DFT results

At the PBE level, LaYAl2O6 [I-42m] shows an effective mass of electrons of 0.65 m0.
At the LDA level, trigonal InGaAlP<sub>3</sub> [P3m1, #156] (strained +1.2% in shear between [1-100] and [0001]) shows an effective mass of electrons of 0.11 m0.
At the PBE+D3(BJ) level, PbSiCl6 [C2] (-1.2% uniaxial strain along [100]) shows an effective mass of electrons of 1.58 m0.
According to PBEsol+D3(BJ), Ga4Se3S [P3m1] (-1% uniaxial strain along [1-100]) has an effective mass of electrons of 0.13 m0.
According to r2SCAN, monoclinic KLaZrTiO<sub>6</sub> [P2/m, #10] (remark: doubtful) has an effective mass of electrons of 0.74 m0.
At the PBE level, trigonal magnesium arsenide ((10-10) in-plane biaxial strain of +2%, no out-of-plane cell relaxation) shows an effective mass of electrons of 0.08 m0.
At the rev-vdW-DF2 level, hexagonal ordered Mo<sub>0.5</sub>W<sub>0.5</sub>SSe [P-6m2, #187] shows an effective mass of electrons of 0.43 m0.
According to PBEsol, monoclinic LiBiO<sub>3</sub> (lithium bismuthate) [C2/m, #12] has an effective mass of electrons of 0.37 m0.